Calculated properties

CdZnCo2F8 (cadmium zinc cobalt fluoride) in Cmmm | r2SCAN+U | largest magnetic moment from the spin density integrated over an atomic sphere 2.64 Bohr magnetons
CoSc6Se5 (cobalt scandium selenide) in C2/m | DFT-r2SCAN | largest magnetic moment from the spin density integrated over an atomic sphere 0.31 Bohr magnetons
UP2O6F2 in P-3m1 | r2SCAN+rVV10 | largest magnetic moment from the spin density integrated over an atomic sphere 1.68 Bohr magnetons
TiCoCuGa in F-43m | DFT-r2SCAN | largest magnetic moment from the spin density integrated over an atomic sphere 1.41 Bohr magnetons
CeAc2NiO6 (cerium actinium nickel oxide) in C2/m | r2SCAN+U | largest magnetic moment from the spin density integrated over an atomic sphere 1.69 Bohr magnetons
BaCuCrS3 (barium copper chromium sulfide) in P2_1/m | DFT-r2SCAN | largest magnetic moment from the spin density integrated over an atomic sphere 2.79 Bohr magnetons
Mn2InO5 (manganese indium oxide) in Pbam | r2SCAN+U | largest magnetic moment from the spin density integrated over an atomic sphere 3.28 Bohr magnetons | mean spin splitting ⟨ΔEs⟩ of the filled bands (topmost 1 eV) 0.034 eV | average spin splitting in the lowest 1 eV of unoccupied states 0.014 eV | min E(other magnetic orders) − min E(altermagnetic orders) 1.7 meV per magnetic atom
BaMnSe3 in C2/c | r2SCAN+rVV10 | largest magnetic moment from the spin density integrated over an atomic sphere 3.17 Bohr magnetons
SrCoAuP in P4/nmm | DFT-r2SCAN | largest magnetic moment from the spin density integrated over an atomic sphere 0.66 Bohr magnetons
intermetallic Mn2GaAl in P4/mmm | DFT-r2SCAN | largest magnetic moment from the spin density integrated over an atomic sphere 3.30 Bohr magnetons | min E(other magnetic orders) − min E(altermagnetic orders) -46 meV per magnetic atom
intermetallic NbVGa in Imma | DFT-r2SCAN | largest magnetic moment from the spin density integrated over an atomic sphere 0.69 Bohr magnetons | min E(other magnetic orders) − min E(altermagnetic orders) -4.4 meV per magnetic atom
C12H12CoN4O4 in C2/c | r2SCAN+rVV10 | largest magnetic moment from the spin density integrated over an atomic sphere 2.59 Bohr magnetons